Calculated properties

MgNi₂In, (10-10) surface slab, about 11 Å thick (on the ordered crystal's own axes), with Ga for the outermost In; HSE06; density of states within about 0.2 eV of the Fermi level: 0.485 states/eV per atom
MgBi₂O₆ (space group P4₂/mnm), (001) surface plane, 14.7 Å film; LAK; electron affinity: 6.26 eV
BaCaScTaO₆ (space group F-43m); rSCAN; volume: 13.4 Å³/atom
V5Ge (space group Cmmm), (100) surface, 6.2 Å film; HSE06; work function: 4.92 eV
MgZnSiO₄ (space group C2/m), neutral vacant magnesium site (site 1 of 2), 28-atom cell; r²SCAN; mean outward shift of the defect site's first shell of neighbours: 0.127 Å; largest shift of a host atom: 0.142 Å
In2GaTe3 (space group P-3m1), neutral Te-on-Ga antisite, 24-atom cell, from the pure elements; PET-MAD-S 1.6 (machine-learned potential); formation energy: 0.97 eV
La4O (space group Pm-3m); SevenNet-l3i5 (machine-learned potential); shear modulus (Hill average): 11.50 GPa; Young's modulus (Hill average): 32.12 GPa; elastic constant C11: 70.73 GPa; elastic constant C12: 42.00 GPa; elastic constant C44: 9.91 GPa; Poisson's ratio (Hill average): 0.396
Co₅Pt₄ (space group I4/mmm), (110) surface plane, 11.1 Å film; PBEsol+DMFT; largest lasting moment of a d shell in the paramagnet: 1.682 μB; largest instantaneous moment of a d shell: 1.937 μB; mass enhancement of the quasiparticles: 3.698
MnZn₂O₃ (space group Cc), substitutional fluorine impurity at the oxygen site (site 1 of 3), 1 in 18; HSE06 (remark: doubtful); net spin moment of the cell: 0.250 μB; largest spin moment on one atom: 4.485 μB
Ba2GeAs2 (space group P21/c); HSE06; calculated widest gap near the Fermi level: 0.913 eV; calculated gap between filled and empty levels: 0.913 eV
Ca₂CdO₃ (space group Immm), (001) surface plane, 15.0 Å film; LDA (remark: doubtful: it includes the strain energy of another functional's geometry); surface energy: 1.81 J/m2
Ta2Pt (space group I4/mcm); LDA (remark: doubtful: it includes the strain energy of another functional's geometry); formation energy: -0.40 eV/atom
HfNbN₂ (space group Pbcm); BEEF-vdW; density of states within about 0.4 eV of the Fermi level: 0.317 states/eV per atom
Sc₃Rh₄Ga (space group R-3m), substitutional cadmium impurity at the gallium site, 1 in 4; r²SCAN; lattice constant a: 4.476 Å; lattice constant c: 21.90 Å; mean distance from the doped site to its 8 nearest neighbours: 2.804 Å; change in volume per atom: 1.116 %
Sn2Ge4Te5S (space group Pm); HSE06; calculated band gap: 0.39 eV
BiSb3S6 (space group P21/m); PBEsol (remark: doubtful); mean electronic relative permittivity: 14.93; long-wavelength refractive index (mean over directions): 3.864